Zr₅Ni₄Al (space group P4/m, #83)
functional: r2SCAN
root-mean-square Fermi speed ⟨v_F²⟩^(1/2): 2.74 10⁵ m/s
plasma frequency along the a axis: 2.24 eV
plasma energy along the b direction: 2.24 eV
ωp,c: 3.32 eV